Computed values

crystal  space group  case  theory  V/N [Å3/atom]
hexagonal TaNbW2S4Se4  No. 187  biaxially strained by -1.6% in the (0001) plane  PBE+D3(BJ)  18.7